crystal	space group	case	functional	remark	result
FePtNi6	Fm-3m	Au substituting for Pt, 1 in 4	WC	-	density of states N(E) averaged over approximately EF ± 0.4 eV 1.126 states/eV per atom; spin polarisation near the Fermi level -57.63 %; largest atomic spin magnetic moment 2.942 μB
RhCo(11-20) surface	No. 166	7.8 Å thick film	DFT (PBEsol)	-	surface energy σ 2.6 J m⁻²
CoCu(11-20) surface	No. 187	6.1 Å thick film	DFT (PBEsol)	-	E_vac − EF 4.6 eV
ordered AlAs0.5Sb0.5	No. 160	point defect Si_Sb, with 12.5% silicon	DFT (PBEsol)	-	lattice constant a 4.147 angstrom; unit-cell parameter c 20.61 angstrom; average nearest-neighbor distance at the 4-coordinate dopant site 2.428 angstrom; relative change in mean atomic volume -1.754 %
SnGe2N4	No. 74	point defect V_Ge⁰ (6-fold site), vs. pure elements, 28 atoms/cell	DFT-LDA	doubtful: it includes the strain energy of another functional's geometry	E_form 7.0 eV
ordered Hf0.5Ti0.5N	No. 5	point defect V_Hf⁰ (site 3 of 3), vs. pure elements, 36 atoms/cell	MACE-MPA-0 (machine-learned potential)	-	E_form 2.7 eV
ordered In0.5Ga0.5Se	No. 160	point defect H_i⁰, supercell of 28 atoms	PBE+D3(BJ)	-	computed largest energy gap near the Fermi level 0.282 eV; computed highest occupied to lowest unoccupied eigenvalue gap 0.000 eV
cubic HgTe	No. 216	point defect Se_Te, 1-in-16 replacement	PET-MAD-S 1.6 (machine-learned potential)	-	substitutional energy 0.0 eV